Within r2SCAN+rVV10 with HSE06 band edges, a Ge-site vacancy in ordered GeSe0.5S0.5 (P21/m, no. 11) (atomic position 2e: 0.11, 0.25, 0.37) is found to have a (0/1-) acceptor level above the valence band of 0.15 eV, a (0/1-) acceptor level below the conduction band of 1.39 eV, a (1-/2-) double acceptor level above the valence band of 0.22 eV and a (1-/2-) double acceptor level below the conduction band of 1.32 eV.